Calculated properties

wurtzite indium phosphide, Ge on the P site, 1 in 18 by r²SCAN+SOC (remark: doubtful: it includes the strain energy of another functional's geometry) → substitution energy 1.73 eV